Calculated properties

Within r2SCAN+rVV10, Ru adatom on a free-standing 1T-HfSe2 monolayer with a nearest-neighbour Se divacancy across the layer, one vacancy in the top and one in the bottom face (transition-state structure for through-plane migration across the sheet) is found to have an atom-to-midplane distance of the sheet of 0.44 Å, a QTAIM charge of Ru of -0.73 e, a Hirshfeld spin moment of Ru of 0.00 μB, a total spin magnetic moment of 0 μB, a minimum Ru–Hf separation of 2.35 Å and a minimum Ru–Se separation of 2.57 Å. Within r2SCAN+rVV10, one Au atom on free-standing graphene with a divacancy whose 4 rim atoms are replaced by N and O in turn (at the transition state for passing through) is found to have an atom-to-midplane distance of the sheet of 0.00 Å, a QTAIM charge of Au of 0.49 e, a Hirshfeld spin moment of Au of 0.00 μB, a total spin magnetic moment of 0 μB, a minimum Au–N separation of 1.95 Å and an energy required to deform the sheet of 1.95 eV. single Re adatom on a defect-free, free-standing h-BN monolayer (transition-state structure for through-plane migration across the sheet) was studied in r2SCAN+rVV10, where its atom-to-midplane distance of the sheet equals 0.81 Å, its QTAIM charge of Re equals 0.92 e, its Hirshfeld spin moment of Re equals 1.39 μB, its total spin magnetic moment equals 1 μB, its minimum Re–N separation equals 1.90 Å and its minimum Re–B separation equals 2.03 Å. one Zn atom on free-standing monolayer 1T-PtSe2 with two Se vacancies, one in each face and as close as they can be (where it lands) was studied in r2SCAN+rVV10 (remark: this method missed its lab check), where its atom-to-midplane distance of the sheet equals 1.08 Å.